Calculated properties

crystal; space group; case; theory; result
LuCuTe2; P3m1; temperature: 600, bands: hse06, carriers: electrons, doping: 20; strained cells' levels (r2SCAN, without spin-orbit coupling); electrons' deformation potential 1.1 eV
palladium(II) bromide; Pnnm, #58; temperature: 600, carriers: electrons, doping: 21; r²SCAN; "electrons' deformation potential 0.6 eV; electronic permittivity, as AMSET was given it 8.7"
Lu4C3; I-43d; temperature: 600, bands: hse06, carriers: electrons, doping: 19; strained cells' levels (r2SCAN, without spin-orbit coupling); electrons' deformation potential 3.2 eV
Ba2Mg2SnN4; Ibam; temperature: 300, bands: hse06, carriers: electrons, doping: 19; strained cells' levels (r2SCAN, without spin-orbit coupling); electrons' deformation potential 1.4 eV
thorium(IV) phosphide; I-43d, #220; -; strained cells' levels (r2SCAN, without spin-orbit coupling); electrons' deformation potential 4.7 eV
AlHSiSr; P3m1, #156; -; strained cells' levels (r2SCAN, without spin-orbit coupling); electrons' deformation potential 2.1 eV
orthorhombic bismuth selenide; Pnma, #62; temperature: 300, bands: hse06, carriers: electrons, doping: 19; strained cells' levels (r2SCAN, without spin-orbit coupling); electrons' deformation potential 2.3 eV
TlScSe2; R-3m; temperature: 600, bands: hse06, carriers: electrons, doping: 19; strained cells' levels (r2SCAN, without spin-orbit coupling); electrons' deformation potential 1.6 eV